AuZn5 (P-62m), under 7.5 GPa pressure
functional: PBEsol
frequency of the lowest Γ-point optical mode (negative values denote imaginary frequencies): 101.0 cm^-1